Calculated properties

Crystal; Symmetry; System; Method; Result
WMoS2Te2; Cm; sheet, 2 layers; r2SCAN+D3(BJ); ionization potential 5.15 eV
WTiO4; Pmma, no. 51; -; DFT (PBEsol); "lattice constant a 3.933 Å; lattice constant b 3.827 Å; lattice constant c 8.961 Å; density 7.280 g/cm³; mean distance to the nearest neighbour 1.924 Å; shortest distance between two atoms 1.887 Å"